{"formula": "beta-gallium oxide", "case": "O–Ti complex (Oᵢ–Ti_Ga)", "xc": "hybrid DFT (HSE06)", "(2+/1+) charge transition level above the VBM [eV]": 0.71, "(2+/1+) charge transition level below the CBM [eV]": 3.48, "(1+/1-) charge transition level above the VBM [eV]": 2.44, "(1+/1-) charge transition level below the CBM [eV]": 1.74}
{"formula": "alpha-alumina", "case": "Hf–Hf complex (HfAl–HfAl)", "xc": "hybrid DFT (HSE06)", "remark": "some electrons of Hf_Al–Hf_Al(-3) may be the host's own", "(2-/3-) charge transition level above the VBM [eV]": 7.84, "(2-/3-) charge transition level below the CBM [eV]": 0.27}
{"formula": "La3ONS2", "sg": "C2/m", "case": "N on S's site, site 4i at 0.21 0 0.16", "xc": "hybrid DFT (HSE06)", "(0/1-) charge transition level above the VBM [eV]": 0.91, "(0/1-) charge transition level below the CBM [eV]": 2.02}
{"formula": "double perovskite Ba2MgWO6", "sg": "Fm-3m", "case": "Mg vacancy", "xc": "hybrid DFT (HSE06)", "remark": "further charges may be stable", "(3+/2-) charge transition level above the VBM [eV]": 1.08, "(3+/2-) charge transition level below the CBM [eV]": 3.24}
{"formula": "Al₂GaAs₃", "sg": "Cc", "case": "substitutional Cr impurity at the Ga site (CrGa)", "xc": "hybrid DFT (HSE06)", "(1+/0) charge transition level above the VBM [eV]": 0.13, "(1+/0) charge transition level below the CBM [eV]": 1.94, "(0/1-) charge transition level above the VBM [eV]": 0.92, "(0/1-) charge transition level below the CBM [eV]": 1.16, "(1-/2-) charge transition level above the VBM [eV]": 1.95, "(1-/2-) charge transition level below the CBM [eV]": 0.13}
{"formula": "MgTeO₄", "sg": "P2/c", "case": "substitutional C impurity at the O site (CO), 4g site at (0.28, 0.4, 0.07)", "xc": "r2SCAN with HSE06 band edges", "(2+/1+) charge transition level above the VBM [eV]": 0.44, "(2+/1+) charge transition level below the CBM [eV]": 3.17, "(1+/0) charge transition level above the VBM [eV]": 2.33, "(1+/0) charge transition level below the CBM [eV]": 1.28, "(0/2-) charge transition level above the VBM [eV]": 3.42, "(0/2-) charge transition level below the CBM [eV]": 0.19}
{"formula": "MgNa₂Si₅O₁₂ pyroxene", "case": "substitutional Li impurity at the Mg site (LiMg)", "xc": "hybrid DFT (HSE06)", "(0/1-) charge transition level above the VBM [eV]": 1.33, "(0/1-) charge transition level below the CBM [eV]": 5.67}
{"formula": "GeSi₇", "sg": "P4̄3m", "case": "substitutional P impurity at the Ge site (PGe)", "xc": "r2SCAN with HSE06 band edges", "(1+/0) charge transition level above the VBM [eV]": 0.94, "(1+/0) charge transition level below the CBM [eV]": 0.03}
{"formula": "TiCaTeO₆", "sg": "P312", "case": "Te on the Ti site (TeTi)", "xc": "hybrid DFT (HSE06)", "remark": "further charges may be stable", "(2+/0) charge transition level above the VBM [eV]": 2.97, "(2+/0) charge transition level below the CBM [eV]": 1.32}
{"formula": "BaGe2", "sg": "Pnma", "case": "Ga on Ge's site, site 4c at 0.42 0.25 0.59", "xc": "r2SCAN with HSE06 band edges", "(0/1-) charge transition level above the VBM [eV]": 0.26, "(0/1-) charge transition level below the CBM [eV]": 0.73}
{"formula": "lanthanum selenite (La₂(SeO₃)₃)", "sg": "Pnma", "case": "interstitial O (Oᵢ)", "xc": "hybrid DFT (HSE06)", "remark": "further charges may be stable", "(0/2-) charge transition level above the VBM [eV]": 2.94, "(0/2-) charge transition level below the CBM [eV]": 2.11}
{"formula": "La₁₀Se₁₉", "sg": "P4₂/n", "case": "substitutional F impurity at the Se site (FSe), 2a position with (x, y, z) = (0.25, 0.25, 0.25)", "xc": "hybrid DFT (HSE06)", "remark": "further charges may be stable", "(1+/0) charge transition level above the VBM [eV]": 1.04, "(1+/0) charge transition level below the CBM [eV]": 0.01}
{"formula": "wurtsalt ZrZnN₂", "sg": "P3m1", "case": "H interstitial defect (Hᵢ)", "xc": "r2SCAN with HSE06 band edges", "(1+/1-) charge transition level above the VBM [eV]": 2.30, "(1+/1-) charge transition level below the CBM [eV]": 0.91}
{"formula": "Ba₄NaSb₃O₁₂", "sg": "Im3̄m", "case": "substitutional Mg impurity at the Na site (MgNa)", "xc": "hybrid DFT (HSE06)", "remark": "further charges may be stable", "(1+/0) charge transition level above the VBM [eV]": 3.58, "(1+/0) charge transition level below the CBM [eV]": 0.00}
{"formula": "HoAsO4", "sg": "I41/amd", "case": "interstitial As", "xc": "hybrid DFT (HSE06)", "remark": "4f levels left out", "(0/1-) charge transition level above the VBM [eV]": 4.51, "(0/1-) charge transition level below the CBM [eV]": 1.56}
{"formula": "Zn₄Te₃Se", "sg": "P4̄3m", "case": "substitutional Co impurity at the Zn site (CoZn)", "xc": "hybrid DFT (HSE06)", "(0/1-) charge transition level above the VBM [eV]": 1.63, "(0/1-) charge transition level below the CBM [eV]": 0.45}
{"formula": "alpha-quartz silica", "sg": "P3₂21", "case": "Li–S complex (Liᵢ–S_O)", "xc": "PBE0", "remark": "S_O–Li_i(+1) is lower with its parts further apart; the host may rearrange around S_O–Li_i(-1)", "(1+/1-) charge transition level above the VBM [eV]": 6.54}
{"formula": "wolframite-type scandium tantalate", "case": "substitutional Ti impurity at the Ta site (TiTa)", "xc": "hybrid DFT (HSE06)", "(3+/1+) charge transition level above the VBM [eV]": 0.80, "(3+/1+) charge transition level below the CBM [eV]": 5.02, "(1+/1-) charge transition level above the VBM [eV]": 1.19, "(1+/1-) charge transition level below the CBM [eV]": 4.63, "(1-/2-) charge transition level above the VBM [eV]": 4.89, "(1-/2-) charge transition level below the CBM [eV]": 0.94}
{"formula": "tetragonal barium molybdate", "case": "substitutional C impurity at the O site (CO)", "xc": "r2SCAN with HSE06 band edges", "remark": "further charges may be stable", "(2+/1+) charge transition level above the VBM [eV]": 2.95, "(2+/1+) charge transition level below the CBM [eV]": 2.64, "(1+/0) charge transition level above the VBM [eV]": 3.46, "(1+/0) charge transition level below the CBM [eV]": 2.13, "(0/1-) charge transition level above the VBM [eV]": 3.92, "(0/1-) charge transition level below the CBM [eV]": 1.66}
{"formula": "iodosyl sulfate (SI₂O₆)", "sg": "C2/c", "case": "substitutional N impurity at the O site (NO), Wyckoff site 8f, x = 0.22, y = 0.49, z = 0.14", "xc": "hybrid DFT (HSE06)", "(1+/0) charge transition level above the VBM [eV]": 0.46, "(1+/0) charge transition level below the CBM [eV]": 2.62, "(0/1-) charge transition level above the VBM [eV]": 1.39, "(0/1-) charge transition level below the CBM [eV]": 1.70}
{"formula": "magnesium cyanamide (MgCN₂)", "sg": "P6₃/mmc", "case": "substitutional Li impurity at the Mg site (LiMg)", "xc": "DD-RSH-CAM", "remark": "further charges may be stable", "(0/1-) charge transition level above the VBM [eV]": 1.20, "(0/1-) charge transition level below the CBM [eV]": 5.41}
{"formula": "aluminum nitride (AlN)", "case": "vacancy–Hf complex (VAl–HfAl)", "xc": "hybrid DFT (HSE06)", "(2+/1+) charge transition level above the VBM [eV]": 0.10, "(2+/1+) charge transition level below the CBM [eV]": 5.50, "(1+/0) charge transition level above the VBM [eV]": 1.07, "(1+/0) charge transition level below the CBM [eV]": 4.53, "(0/1-) charge transition level above the VBM [eV]": 2.01, "(0/1-) charge transition level below the CBM [eV]": 3.58}
{"formula": "Al₂CaTe₄", "sg": "P4/nbm", "case": "substitutional Li impurity at the Ca site (LiCa)", "xc": "r2SCAN+rVV10 with HSE06 band edges", "(0/1-) charge transition level above the VBM [eV]": 0.04, "(0/1-) charge transition level below the CBM [eV]": 1.93}
{"formula": "strontium hydroxide (Sr(OH)₂)", "sg": "Pnma", "case": "substitutional Tm impurity at the Sr site (TmSr)", "xc": "r2SCAN with HSE06 band edges", "remark": "further charges may be stable; 4f levels left out", "(1+/1-) charge transition level above the VBM [eV]": 5.69, "(1+/1-) charge transition level below the CBM [eV]": 0.23}
{"formula": "OsSbSe", "sg": "P2₁/c", "case": "H interstitial defect (Hᵢ)", "xc": "r2SCAN with HSE06 band edges", "(1+/0) charge transition level above the VBM [eV]": 1.33, "(1+/0) charge transition level below the CBM [eV]": 0.46, "(0/1-) charge transition level above the VBM [eV]": 1.35, "(0/1-) charge transition level below the CBM [eV]": 0.44}
{"formula": "SrGa2As2O7", "sg": "R32", "case": "interstitial H", "xc": "r2SCAN with HSE06 band edges", "remark": "The perfect crystal gains by a distortion that a defect or a carrier set off in another calculation, so it is probably unstable at 0 K, and these numbers are for the undistorted form", "(1+/1-) charge transition level above the VBM [eV]": 3.29, "(1+/1-) charge transition level below the CBM [eV]": 2.09}
{"formula": "3R-RhAgO₂", "case": "interstitial Ag (Agᵢ)", "xc": "r2SCAN with HSE06 band edges", "(1+/0) charge transition level above the VBM [eV]": 2.05, "(1+/0) charge transition level below the CBM [eV]": 0.06}
{"formula": "NaZnP", "sg": "P4/nmm", "case": "Al on Zn's site", "xc": "r2SCAN with HSE06 band edges", "(1+/0) charge transition level above the VBM [eV]": 1.75, "(1+/0) charge transition level below the CBM [eV]": 0.02}
{"formula": "HfSe3", "sg": "P21/m", "case": "interstitial H", "xc": "hybrid DFT (HSE06)", "(1+/0) charge transition level above the VBM [eV]": 0.68, "(1+/0) charge transition level below the CBM [eV]": 0.26}
{"formula": "LaV3O9", "sg": "P21/m", "case": "Cr on V's site, site 4f at 0.44 0.57 0.3", "xc": "hybrid DFT (HSE06)", "(1+/0) charge transition level above the VBM [eV]": 1.62, "(1+/0) charge transition level below the CBM [eV]": 2.58, "(0/1-) charge transition level above the VBM [eV]": 2.82, "(0/1-) charge transition level below the CBM [eV]": 1.39}
{"formula": "Mg3HgS4", "sg": "Pmn21", "case": "S on Hg's site", "xc": "r2SCAN with HSE06 band edges", "(1-/2-) charge transition level above the VBM [eV]": 2.23, "(1-/2-) charge transition level below the CBM [eV]": 0.99}
{"formula": "MgAg₂SiTe₄", "sg": "I4̄2m", "case": "substitutional P impurity at the Si site (PSi)", "xc": "hybrid DFT (HSE06)", "(1+/0) charge transition level above the VBM [eV]": 0.59, "(1+/0) charge transition level below the CBM [eV]": 0.84, "(0/1-) charge transition level above the VBM [eV]": 1.02, "(0/1-) charge transition level below the CBM [eV]": 0.40}